DFT results

* Mn2TbGe2 (space group I4/mmm, #139): r2SCAN meta-GGA (remark: 4f moments left out) largest atomic moment 3.53 μB, magnetisation 0.00 T, size of the spin polarisation at Fermi level 0.00 %, lead of parallel spins over the best other order -59 meV per magnetic atom; vs lab value: ordered moment 8 μB (for Tb)